According to PBEsol, tetragonal O6Pb2ScTa in P4/mcc, No. 124 has a formation energy per atom of -2.39 eV per atom.